Ti2Al (I4/mmm, No. 139)
functional: r²SCAN
net magnetization: 0.00 Bohr magnetons per atom

Nb6AlTe (F4_132, No. 210)
functional: r²SCAN
net magnetization: 0.00 Bohr magnetons per atom

Ti2Al3 (Fdd2)
functional: r²SCAN
net magnetization: 0.00 Bohr magnetons per atom

ordered Ga0.5Al0.5 (P4/mmm, No. 123)
functional: r²SCAN
net magnetization: 0.00 Bohr magnetons per atom

Nb3SbS6 (P-62m, No. 189)
functional: r²SCAN
net magnetization: 0.00 Bohr magnetons per atom

half-Heusler MgPdSb
functional: GGA-PBEsol
net magnetization: 0.00 Bohr magnetons per atom

NaCl3 (R-3m, No. 166)
functional: r²SCAN+rVV10
net magnetization: 0.00 Bohr magnetons per atom

Tm3ScTe6 (C2/m, No. 12)
functional: PBE0
remark: 4f moments left out
net magnetization: 0.00 Bohr magnetons per atom

Rh3InSnSe2 (R-3m, No. 166)
functional: r²SCAN
net magnetization: 0.00 Bohr magnetons per atom

KSr3BiO6 (C2, No. 5)
functional: r²SCAN
net magnetization: 0.00 Bohr magnetons per atom

CuMg3O4 (Pm-3m, No. 221)
functional: r²SCAN
net magnetization: 0.00 Bohr magnetons per atom

PbLa2SbTe2 (P-4m2)
functional: r²SCAN
net magnetization: 0.00 Bohr magnetons per atom

ScNbNi6 (Pmm2)
functional: r²SCAN
net magnetization: 0.00 Bohr magnetons per atom

BiCdSe2I (C2/m, No. 12)
functional: r²SCAN+rVV10
net magnetization: 0.00 Bohr magnetons per atom

CsRh2As2 (I4/mmm, No. 139)
functional: r²SCAN+rVV10
net magnetization: 0.00 Bohr magnetons per atom

VW (Imma, No. 74)
functional: r²SCAN
net magnetization: 0.00 Bohr magnetons per atom

ScRh2B2 (P3_1, No. 144)
functional: r²SCAN
net magnetization: 0.00 Bohr magnetons per atom

Pd2CuH2 (I4/mmm)
functional: GGA-PBEsol
net magnetization: 0.00 Bohr magnetons per atom

Sc2BiSb (R-3m, No. 166)
functional: r²SCAN
net magnetization: 0.00 Bohr magnetons per atom

LaFe2P2 (I4/mmm, No. 139)
functional: GGA-PBE
net magnetization: 0.00 Bohr magnetons per atom

CsScO2 (P6_3/mmc, No. 194)
functional: HSE
net magnetization: 0.00 Bohr magnetons per atom

CdGe2O5 (P-1, No. 2)
functional: r²SCAN
net magnetization: 0.00 Bohr magnetons per atom

RbN4Br (I4/mmm, No. 139)
functional: r²SCAN+rVV10
net magnetization: 0.00 Bohr magnetons per atom

Zr6RuTe2 (P-62m, No. 189)
functional: r²SCAN+rVV10
net magnetization: 0.00 Bohr magnetons per atom